Calculated properties

When CH3O/CoSi2(111) (Si-terminated) is calculated with rev-vdW-DF2 (remark: this method missed its lab check), the E_form (ref. CH4(g), H2O(g), H2(g)) is 0.31 eV. We ran RPBE//rev-vdW-DF2 on a CH3CH2CH2CH2 surface species on tetragonal MoSi2(110) with Mo and Si in the outermost layer (remark: the same calculation in rev-vdW-DF2 missed its lab check) and found that its formation energy w.r.t. CH4(g) + H2(g) is 3.25 eV. When Ru(CH3C(CH)C(CH2)CH3) adsorbed on Ru(0001) is calculated with optB88-vdW//rev-vdW-DF2 (remark: the same calculation in rev-vdW-DF2 missed its lab check), the formation energy relative to Ru(s), CH4(g) and H2(g) is 5.16 eV. We ran r²SCAN+rVV10//rev-vdW-DF2 on Si-terminated PtSi(011) slab (axes b < a < c) carrying adsorbed Pt(CH2)(CH3) (remark: the same calculation in rev-vdW-DF2 missed its lab check) and found that its formation energy relative to Pt(s), CH4(g) and H2(g) is 1.31 eV. When fluorine incorporated in place of oxygen in the amorphous InGaZnO4 network (O site originally coordinated by Ga (2.02 Å) and three In (2.11, 2.16, 2.29 Å), EF at the CBM, referenced to ½F2 and ½O2) is calculated with HSE06 (remark: a learned potential made the glass; not checked against measurements; one site in one model), the energy of formation for charge state +1 is -1.01 eV and the energy of formation for charge state -1 is 1.87 eV. We ran PBEsol on Mo_ad on bcc-Mo(110) (bulk-truncated surface, enlarged supercell with 126 sites) (remark: not checked against measurements) and found that its energy of formation, E_f, measured from the bulk is 1.21 eV. We ran HSE06 on one excess H2O in molecular or dissociated (2 OH) form in a-InGaZnO (In/Ga/Zn = 2/1/3) (at a site beside a void where it rests at charge 0 as two hydroxyls, with O bonded to Zn at 2.16 Å, In at 2.19 Å, Zn at 2.29 Å, and O bonded to Zn at 2.02 Å, Zn at 2.16 Å, In at 2.16 Å, Fermi level at the conduction band minimum, against water vapour) (remark: a learned potential made the glass; not checked against measurements, and a related check on crystals missed; without dispersion; one site in one model) and found that its energy of formation for charge state 0 is -1.54 eV. When V_O in amorphous In-Ga-Zn-O (In:Ga:Zn = 1:2:1 at. ratio) (averaged across sites, EF at the CBM, relative to half the O2 energy) is calculated with HSE06 (remark: a learned potential made the glass; not checked against measurements), the energy of formation for charge state +2 is 3.98 eV and the energy of formation for charge state 0 is 3.60 eV. When one Cl atom replacing one O atom in amorphous In-Ga oxide (In:Ga atomic ratio 1:2) (O site originally coordinated by two Ga (1.84, 1.88 Å) and one In (2.17 Å), Fermi level at the CBM, referenced to ½Cl2 and ½O2) is calculated with HSE06 (remark: a learned potential made the glass; not checked against measurements; one site in one model; includes a lasting rearrangement of the glass), the energy of formation for charge state -1 is 3.51 eV. When SiH2N(CH3)2/W(110) is calculated with rev-vdW-DF2 (remark: this method missed its lab check), the formation energy relative to CH4(g), NH3(g), SiH4(g) and H2(g) is -1.19 eV. We ran rev-vdW-DF2 on Nb(CH3) adsorbed on Si-terminated NbSi2(10-12) (remark: this method missed its lab check) and found that its formation energy relative to Nb(s), CH4(g) and H2(g) is 0.32 eV. We ran optB88-vdW//rev-vdW-DF2 on SiCl adsorbed on Rh(111) precovered with 7.9 CO per nm² (1.01 nm² cell) (remark: the same calculation in rev-vdW-DF2 missed its lab check on clean surfaces) and found that its E_form (ref. SiH4(g), HCl(g), H2(g)) is -2.40 eV and its ΔE_ads relative to the clean surface (positive = weaker adsorption) is 0.40 eV. When N_O in amorphous In-Ga-Zn-O (In:Ga:Zn = 2:2:1) (O site originally coordinated by two Ga (1.85, 1.86 Å) and one In (2.25 Å), Fermi level at the CBM, referenced to ½N2 and ½O2) is calculated with r2SCAN (remark: a learned potential made the glass; not checked against measurements, and a related check on crystals missed; a single hole may be bound too weakly; one site in one model), the energy of formation for charge state 0 is 4.59 eV. We ran optB88-vdW//rev-vdW-DF2 on Al(C2H5)F on the mixed aluminum/nickel-terminated NiAl (110) surface (remark: the same calculation in rev-vdW-DF2 missed its lab check) and found that its formation energy relative to Al(s), CH4(g), HF(g) and H2(g) is -1.60 eV. When Mo(N(CH3)2)2(NH) adsorbed on Mo/N-terminated β-Mo2N(001) is calculated with optB88-vdW//rev-vdW-DF2 (remark: the same calculation in rev-vdW-DF2 missed its lab check), the formation energy relative to Mo(s), CH4(g), NH3(g) and H2(g) is 1.21 eV. When the carbon interstitial (C_i) in the vicinity of the SiO2–4H-SiC(11-20) interface (0.9 Å into the amorphous SiO2 from interface 1, bonded to 1 C + 2 Si at charge +2, bonded to 1 C + 2 Si at charge -2, Fermi level at the VBM of 4H-SiC, against graphite) is calculated with r2SCAN (remark: one site in one model; includes a wider rearrangement of the stack; the defect moves or rebonds away from this site; not checked against measurements), the formation energy for a defect charge of -1 is 6.00 eV. We ran RPBE//rev-vdW-DF2 on Co(CH2CHCH2)(CO)2/Co(0001) (remark: the same calculation in rev-vdW-DF2 missed its lab check) and found that its formation energy relative to Co(s), CH4(g), H2O(g) and H2(g) is 7.35 eV. We ran r2SCAN on N_O in amorphous In-Ga-Zn-O (In:Ga:Zn = 2:1:1) (O site, pre-defect bonds 1.91/1.95 Å to Zn and 2.18/2.28 Å to In, EF = EC, vs. ½N2 and ½O2) (remark: a learned potential made the glass; not checked against measurements, and a related check on crystals missed; a single hole may be bound too weakly; one site in one model) and found that its energy of formation for charge state 0 is 4.65 eV. When Ir(C2H5)Cl2 adsorbed on Ir(111) is calculated with r²SCAN+rVV10//rev-vdW-DF2 (remark: the same calculation in rev-vdW-DF2 missed its lab check; some starts fell apart, so it may be short-lived), the formation energy relative to Ir(s), CH4(g), HCl(g) and H2(g) is 0.03 eV. We ran HISS on one added water molecule (whole or as two hydroxyls) in amorphous In-Ga oxide (In:Ga = 1:1) (at a site beside a void where it rests at charge 0 as two hydroxyls, with O bonded to In at 2.13 Å, In at 2.21 Å, and O bonded to In at 2.13 Å, In at 2.14 Å, Fermi level at the conduction band minimum, against water vapour) (remark: a learned potential made the glass; not checked against measurements, and a related check on crystals missed; without dispersion; one site in one model) and found that its energy of formation for charge state 0 is -0.76 eV. When (N2)_i in a-Ga2O3 (void-adjacent site where it sits as molecular N2 in charge state 0, neither N bonded to a metal, EF at the CBM, relative to N2 gas) is calculated with DD-PBE0 (remark: a learned potential made the glass; not checked against measurements; without dispersion; one site in one model), the energy of formation for charge state 0 is 0.19 eV. We ran r²SCAN+rVV10//rev-vdW-DF2 on the CH3CC/TiSi2(021) adsorption system (C49 phase, Si outermost layer, axes ordered a < c < b) (remark: the same calculation in rev-vdW-DF2 missed its lab check) and found that its formation energy w.r.t. CH4(g) + H2(g) is 3.48 eV. We ran HSE06 on interstitial O2 in amorphous Ga-Zn-O (Ga:Zn = 1:2) (vs. gas-phase O2, Fermi level set to the CB edge, site by a void, relaxed structure for q = 0: triplet O2, zero metal coordination on each O) (remark: a learned potential made the glass; not checked against measurements, and a related check on crystals missed; without dispersion; one site in one model) and found that its energy of formation for charge state 0 is 1.12 eV and its energy of formation for charge state -2 is -0.10 eV. When AlF2 adsorbed on Al/Rh-terminated RhAl(110) is calculated with RPBE//rev-vdW-DF2 (remark: the same calculation in rev-vdW-DF2 missed its lab check), the formation energy relative to Al(s), HF(g) and H2(g) is -3.75 eV.